Simulation summary

bismuth vanadium oxide (Bi5V2O12) in C2, no. 5 was studied in r2SCAN+U, where its O 2p orbital occupancy per atom equals 4.9 and its centroid of the occupied O 2p PDOS (E_VBM = 0) equals -3.28 eV.

ordered Ta0.5Nb0.5Mn2 in P-3m1, no. 164 was studied in r2SCAN meta-GGA, where its formation enthalpy equals -0.1 eV atom⁻¹.

Within r2SCAN meta-GGA, intermetallic Nb3Au in Cmmm, no. 65 is found to have a Drude plasma energy ħΩ_p of 5.59 eV, a Fermi velocity vF (rms) of 5.46 ×10⁵ m/s, a figure of merit ρ0λ of 9.47 ×10⁻¹⁶ Ω m², a smallest intraband plasma frequency of 4.61 eV, a largest principal plasma frequency of 6.22 eV and a figure of merit ρλ along the optimal transport axis of 7.09 ×10⁻¹⁶ Ω m².

Within r2SCAN meta-GGA, intermetallic Mg8Zr in I4/mmm, no. 139 is found to have an absorption cross section per unit volume of a small sphere in water from 400 to 700 nm of 8.9 μm²/μm³ and an absorption cross section per unit volume of a small sphere in water from 700 to 1350 nm of 3.0 μm²/μm³.

Within r2SCAN meta-GGA, intermetallic TiMnGa5 in P4/mmm, no. 123 is found to have a ρλ product along the least favorable axis of 30.6 ×10⁻¹⁶ Ω m².

Within HSE06 hybrid DFT, Rb2KScF6 in I4/m is found to have a calculated minimum direct energy gap of 8.88 eV and a calculated band gap including spin-orbit coupling of 8.82 eV.

Mg4MnB10 in P6/mmm was studied in r2SCAN meta-GGA, where its atomic volume equals 9 Å3/atom.

Within HSE06 hybrid DFT, iron sulfide (Fe4S5) in P4/n, no. 85 is found to have a calculated minimum direct energy gap of 2.36 eV.

Within r2SCAN meta-GGA, intermetallic Ta2MoMn in Fm-3m, no. 225 is found to have a Fermi-level density of states of 0.40 per eV per atom.

Within r2SCAN meta-GGA, intermetallic La2CuAu2 in C2/m, no. 12 is found to have a La 5d orbital occupancy per atom of 2.2, an occupied La 5d band center relative to the Fermi level of -2.37 eV, a La 4f orbital occupancy per atom of 0.2, an occupied La 4f band center relative to the Fermi level of -2.25 eV, a Cu 3d orbital occupancy per atom of 9.7 and an occupied Cu 3d band center relative to the Fermi level of -2.99 eV.

FrNiCoF6 in Imma was studied in r2SCAN+U, where its formation enthalpy equals -2.5 eV atom⁻¹.

YbIF in P-62m, no. 189 was studied in r2SCAN+rVV10, where its atomic volume equals 33 Å3/atom.